DFT results

zinc-blende aluminum antimonide, Mo-for-Al substitution (Mo_Al), q = +1, 2 unpaired spins / r2SCAN / d_Mo–Sb (4 nearest Sb): 2.69 Å / harmonic molybdenum–antimony stretch constant for the 4 closest antimony atoms: 7.0 eV/Å²